{"formula": "water-solvated [Cu(CH2N5)(OH)(H2O)3] complex", "case": "square pyramidal, doublet, ligand bound by 1 ring N; ligand, in any protonation state: 5-aminotetrazolate", "xc": "B3LYP-D4/C-PCM with no outer waters", "O-H bond length of the most positive H [Å]": 0.971, "zero-point energy [kJ/mol]": 366.6, "coordination number of Cu": 5}